DFT results

(110) monoclinic Mo2 Si6 Ta1 surface [No. 12], 8.5 Å film by GGA-PBEsol → electron work function 4.7 eV
UBC [Cmcm], (100) surface, 9.0 Å film by r²SCAN+SOC (remark: doubtful: it includes the strain energy of another functional's geometry) → surface formation energy 2.8 J/m2
monoclinic Ca1 F6 Ti1 [No. 12], substitutional yttrium impurity at the calcium site, 1 in 4 by r²SCAN+rVV10 → net μ_spin per cell 1 μ_B, largest local magnetic moment (spin contribution) 0.320 μ_B
cassiterite (SnO2), substitutional zirconium impurity at the tin site, 1 in 8 by HSE06 hybrid DFT → computed max. energy gap near E_F 3.233 eV, computed electronic gap between occupied and empty levels 3.233 eV; vs observed: undoped SnO2 (P42/mnm): band gap = 3.6 eV (bulk)
cubic Au1 Fe4 Ti1 [No. 216], neutral missing gold atom, 24-atom cell by GGA-PBEsol (remark: doubtful) → mean radial displacement of the defect's first coordination shell (positive outward) -0.035 angstrom, maximum host-atom displacement Δr_max 0.067 angstrom
tetragonal Pt3Al [No. 127], substitutional hafnium impurity at the aluminum site, 1 in 8 by BLYP (remark: doubtful: it includes the strain energy of another functional's geometry) → energy of substitution -0.6 eV
monoclinic Ge5 Si2 Sn5 [No. 8], neutral missing silicon atom (site 2 of 2), 36-atom cell by HSEsol (remark: doubtful: a label or description may not fit the structure that was computed) → mean density of states in a window of roughly ±0.4 eV centred on E_F 0.157 states/eV per atom
monoclinic ordered Ga0.625Al0.375Sb [No. 8], substitutional selenium impurity at the antimony site (site 2 of 8), 1 in 24 by r2SCAN meta-GGA (remark: doubtful) → energy of substitution 0.1 eV
(110) orthorhombic Ba2 Bi2 Mg1 surface [No. 36], 9.6 Å film by r2SCAN meta-GGA → computed band gap 0.9 eV
rhombohedral C1 Cr2 Ga1 [No. 166] by SevenNet-0 (machine-learned potential) → formation energy per atom -0.2 eV per atom
Nb4C2SiSn [P-6m2], neutral Si-on-C antisite, 32-atom cell, from the pure elements by r2SCAN meta-GGA → formation energy 2.5 eV
HgZnSe2 [P-4m2], Ag substituting for Zn, 1 in 8 by HSE06 hybrid DFT → computed max. energy gap near E_F 0.784 eV, computed electronic gap between occupied and empty levels 0.000 eV
tetragonal Mo5 W2 [No. 139], neutral tungsten antisite on the molybdenum site (next to 8 Mo), 35-atom cell, Mo-rich by r²SCAN+SOC (remark: doubtful: it includes the strain energy of another functional's geometry) → formation energy 0.0 eV
Fe3CoPtNi3 [Fmmm], neutral Fe-on-Ni antisite (site 3 of 3), 32-atom cell, from the pure elements by r2SCAN meta-GGA → formation energy 0.3 eV
(10-11) rhombohedral O2 Zr3 surface [No. 167], 13.8 Å film by GGA-PBEsol → electron work function 2.9 eV
hexagonal In1 Sc1 Zn1 [No. 186] by r2SCAN meta-GGA → formation energy per atom -0.5 eV per atom